{"compound": "amorphous In-Ga-Zn oxide (In:Ga:Zn = 3:1:1)", "system": "O atom (bonded to 3 In and 1 Ga at 1.86 to 2.35 Å), defect-free, quenched sample 7", "method": "r²SCAN", "remark": "such values missed their lab check; a learned potential made the glass", "¹⁷O quadrupole coupling constant (C_Q) [MHz]": -2.59, "EFG asymmetry parameter η": 0.21}
{"compound": "the reaction Al(CH3CH(CH2)CH3)3(g) + Ru(EtCp)2(g) → RuAl(s) + 7/4 EtCpH(g) + 3 CH3C(CH2)CH3(g) + 7/8 C2H4(g)", "system": "EtCpH: 1-ethylcyclopentadiene", "method": "r²SCAN+rVV10//rev-vdW-DF2", "remark": "this method missed its lab check, putting depositions too far uphill", "ΔE_elec of reaction [eV]": 1.42, "free energy change of the reaction at 200 °C, 1 bar of each gas [eV]": -1.81, "free energy change of the reaction at 300 °C, 1 bar of each gas [eV]": -2.42, "free energy change of the reaction at 400 °C, 1 bar of each gas [eV]": -3.03}
{"compound": "diffusion of the pair of substitutional W and a vacancy on Ta sites along the (11-21) twin boundary in WC-type TaN", "method": "r²SCAN", "remark": "not checked against measurements", "diffusion barrier along [11̄00] [eV]": 2.93, "diffusion barrier along [112̄6̄] [eV]": 2.19}
{"compound": "unsupported 6-cation-layer (001) slab cleaved from ferroelectric o-Hf₀.₅Zr₀.₅O₂ (Pca21)", "system": "polar axis c, Hf and Zr in alternate planes, 1×2 cell, with 2 × (OH⁻ added on the positive face and H⁺ added on the negative face), doped with 2 La for Hf and 1 O vacancy per 53 Å² cell, dopants in the outermost cation layer at the polarization's positive face", "method": "r²SCAN+rVV10", "remark": "not checked against measurements; includes a lasting rearrangement of the host", "average change in bond vectors upon doping, cation layer 1 counted from the polarization-positive face [angstrom]": 0.69, "average change in bond vectors upon doping, cation layer 2 counted from the polarization-positive face [angstrom]": 0.25, "average change in bond vectors upon doping, cation layer 3 counted from the polarization-positive face [angstrom]": 0.08, "average change in bond vectors upon doping, cation layer 4 counted from the polarization-positive face [angstrom]": 0.03, "average change in bond vectors upon doping, cation layer 5 counted from the polarization-positive face [angstrom]": 0.01, "average change in bond vectors upon doping, cation layer 6 counted from the polarization-positive face [angstrom]": 0.01}
{"compound": "the aqueous reaction HCl + Zr(OH)(OSiH3)3 → SiH3(OH) + ZrCl(OH)(OSiH3)2", "system": "undissociated molecules at 1 mol/L in pure water, no explicit solvent", "method": "r²SCAN-D4/SMD//B3LYP-D4", "remark": "checked against only a few measurements", "ΔG_rxn at 25 °C [kJ mol⁻¹]": -21.6}
{"compound": "atomic Cl adsorbed on Ni-terminated δ-Ni2Si(100) (axes b < a < c) precovered with 5.7 I per nm²", "system": "1.05 nm² cell", "method": "rev-vdW-DF2", "remark": "this method missed its lab check on clean surfaces", "E_ads (negative if bound) [eV]": -3.21, "weakening of adsorption relative to the clean surface (positive if weaker) [eV]": 0.35}
{"compound": "O_i near the Al₂O₃/GaN(0001) interface", "system": "3.2 Å into the GaN from interface 1, the Ga face, (0001), of GaN against Al2O3, bonded to 4 Ga at charge +2, bonded to 2 Ga + 1 N at charge 0", "method": "HSE06", "remark": "one site in one model; shallow levels aren't counted; includes a wider rearrangement of the stack; the defect moves or rebonds away from this site", "charge state with minimum formation energy at the GaN VBM [e]": 2, "q(E_F = E_CBM), GaN [e]": 0.00}
{"compound": "β-Si₃N₄(0001) functionalized with 6.0 NH₂ and 6.0 NH per square nanometer", "system": "reaction N-H* + InCl3 → N-InCl2* + HCl (first ligand exchange), 1.50 nm² cell", "method": "r²SCAN+rVV10", "zero-point energy correction to the activation barrier from the adsorbed state [eV]": -0.11, "ΔZPE (separated reactants → transition state) [eV]": -0.05, "vibrational zero-point contribution to the adsorption energy ΔE_ads in the pre-reaction complex [eV]": 0.06, "zero-point energy correction to the reaction energy (separated reactants to separated products) [eV]": -0.15}
{"compound": "shorted FeCAP made of (001)-oriented Pca21 Hf₀.₅Zr₀.₅O₂ and (111)-oriented, titanium-terminated TiN electrodes", "system": "8 cation planes thick, ordered alloy, rock-salt TiN strained to fit the film, single domain, polarization counted from cubic fluorite, with Si in place of all the outermost cations at its top interface, polarized away from the top interface, planes counted from the interface that the polarization points away from", "method": "r²SCAN+rVV10", "remark": "not checked against measurements; an interface reacted; the film became distorted at an interface", "out-of-plane polar off-centering of cations relative to anions in cation plane 2 [angstrom]": 0.17, "out-of-plane polar off-centering of cations relative to anions in cation plane 3 [angstrom]": 0.22, "out-of-plane polar off-centering of cations relative to anions in cation plane 4 [angstrom]": 0.24, "out-of-plane polar off-centering of cations relative to anions in cation plane 5 [angstrom]": 0.24, "out-of-plane polar off-centering of cations relative to anions in cation plane 6 [angstrom]": 0.24, "out-of-plane polar off-centering of cations relative to anions in cation plane 7 [angstrom]": 0.16}
{"compound": "SiHCl₃ adsorbed on Si₀.₅Ge₀.₅(100) terminated by OH at every dimer Si and H at every dimer Ge, on alternating sides of the row", "system": "coverage 0.82 per nm², intact", "method": "rev-vdW-DF2//r²SCAN+rVV10", "remark": "not checked against measurements; one random arrangement of the alloy; at best metastable, as a reacted form is lower in r2SCAN+rVV10", "adsorption energy E_ads (negative = exothermic) [eV]": -0.43}
{"compound": "B at the Σ5 (001) twist grain boundary in bcc W", "system": "interstitial, 1.99 solute atoms per nm²", "method": "PBEsol + SOC + Landauer transport", "remark": "the same calculation in r2SCAN missed its lab check on pure metals' clean boundaries; may not be converged", "impurity-induced excess boundary resistance (resistance × area) [fΩ m²]": -0.12, "Sharvin-corrected specific resistance [fΩ m²]": 2.14, "electron reflection coefficient R (mean) [%]": 63.5, "Landauer G/A [×10¹⁵ S/m²]": 0.2974}
{"compound": "bixbyite In₂O₃", "system": "magnesium–molybdenum defect pair (Mg_In–Mo_In), charge +1, spin 1/2, on the In site with 6 O at a mean 2.18 Å and the In site with 6 O at a mean 2.19 Å, about C1 symmetry, nucleus: O with 1 Mo at 1.94 Å and 3 In at 2.29 to 2.32 Å, 1.94 Å from the atom with the most spin", "method": "r²SCAN on HSE06 geometries", "remark": "in a test radical the isotropic part was over 25% off the all-electron value", "¹⁷O A_iso [MHz]": -8.61, "anisotropic part b of the ¹⁷O hyperfine interaction (A∥ = a_iso + 2b) [MHz]": -6.98}
{"compound": "H/1H-MoS₂ (one H atom, pristine free-standing monolayer)", "system": "where it lands", "method": "RPBE-D3(0) on r²SCAN+rVV10 geometries", "M_tot (spin) [Bohr magnetons]": 1}
{"compound": "the gas-phase dissociative ionization e⁻ + Sb(NHMe)3 → Sb(NHMe)2 + NHMe⁺ (rearranged) + 2 e⁻", "method": "ωB97M-V//ωB97X-D3(BJ)", "remark": "not checked against measurements", "0 K thermochemical limit for the reaction [eV]": 8.54}
{"compound": "fluorinated (001)-oriented m-HfO₂ slab with 7.6 bridge-bonded F atoms per nm²", "system": "surface O atom (bonded to 2 Hf, and to Mo of the adsorbate; 0.3 Å below the adsorbate-free surface's top heavy atom) beside intact adsorbed MoF6, coverage 0.95 per nm²", "method": "r²SCAN ΔSCF on r²SCAN+rVV10 geometries", "remark": "its lab check passed, but had no case like this; one of several forms of this termination; the surface is metastable, as it has a lower form; partly dissociated, with a bond stretched by over 18%; at best metastable, as a reacted form is lower", "E_B(O 1s) (adsorbate-free surface E_vac = 0, calibrated to one experimental line) [eV]": 537.91, "O 1s binding energy shift relative to the substrate peak [eV]": 1.47, "initial-state O 1s chemical shift referenced to the substrate signal [eV]": 1.41, "ΔBE_final(O 1s) vs. substrate peak [eV]": 0.06}
{"compound": "4H-SiC", "space_group": "P6₃mc, #186", "system": "aluminum–beryllium defect pair (Al_Si–Be_Si), 4H polytype, charge 0, spin 1/2, on the hexagonal site of Si and the quasi-cubic site of Si, about Cs symmetry, nucleus: Si with 4 C at 1.87 to 1.90 Å, 1.87 Å from the atom with the most spin, mean of 2 alike, the higher in isotropic coupling's size of 2 such", "method": "DD-PBE0 on HSE06 geometries", "remark": "the ground state is unsure; may be spin-contaminated", "integrated spin magnetization in the atom's Voronoi volume [electrons]": 0.003}